DFT results

crystal; symmetry; system; theory; remark; result
beta-N4Si3; -; C-for-Si substitution neighboring a N monovacancy, on the N site with 3 Si neighbours at a mean 1.73 Å, net spin 1 μB at charge 0 and 0 μB at charge -1, in a metastable form at charge -1; DD-r2SCAN; such values missed their lab check; "vertical emission energy for recombination of a conduction band electron with the defect in charge state 0 0.94 eV; Franck-Condon photoionization energy for electron release from charge -1 3.80 eV; vertical emission energy for radiative capture of a hole by the defect in charge state -1 3.16 eV; E_opt (vertical), hole photoionization to the valence band from charge 0 6.01 eV"
monoclinic HfO2; -; W-for-Hf substitution neighboring an O monovacancy, on the O site with 3 Hf neighbours at a mean 2.08 Å, net spin 2 μB at charge 0 and 3 μB at charge -1, in a metastable form at charge 0; HISS; "the host also self-traps holes; such values missed their lab check"; "vertical emission energy for radiative capture of a hole by the defect in charge state -1 3.88 eV; E_opt (vertical), hole photoionization to the valence band from charge 0 6.05 eV"
β-Ga2O3; C2/m; As on Ga's site, on the Ga site with 6 O neighbours at a mean 2.00 Å, net spin 1 μB at charge +1 and 0 μB at charge 0, in a metastable form at charge +1; HISS; "one charge is never the lowest (negative U); such values missed their lab check"; "vertical emission energy for recombination of a conduction band electron with the defect in charge state +1 0.70 eV; Franck-Condon photoionization energy for electron release from charge 0 3.67 eV"
HfZrO4; Pc; Al on Zr's site next to interstitial H, net spin 1 μB at charge -1 and 0 μB at charge -2, in a metastable form at charge -1; r2SCAN; "one charge is never the lowest (negative U); the host also self-traps holes; such energies were too low in their lab check"; "vertical emission energy for radiative capture of a hole by the defect in charge state -2 0.17 eV; E_opt (vertical), hole photoionization to the valence band from charge -1 4.04 eV"
4H-SiC; P63mc; Mg on Si's site next to a vacancy of Si, on the quasi-cubic site of Si and the quasi-cubic site of Si, net spin 0 μB at charge 0 and 1 μB at charge -1, in a metastable form at charge -1; DD-r2SCAN; "the same atoms are lower as another defect; the spin is unsure; may be a broken-symmetry spin state; such values missed their lab check"; "vertical emission energy for recombination of a conduction band electron with the defect in charge state 0 1.27 eV; Franck-Condon photoionization energy for electron release from charge -1 2.10 eV; vertical emission energy for radiative capture of a hole by the defect in charge state -1 1.40 eV; E_opt (vertical), hole photoionization to the valence band from charge 0 2.23 eV"